Computed values

## Si (space group Fd$\bar{3}$m), in biaxial tension in (100), equal strains in the plane, free along its normal
r²SCAN results
remark: on a coarse k-mesh that may miss the band edges
band gap (at r2SCAN's highest stress): 0.00 eV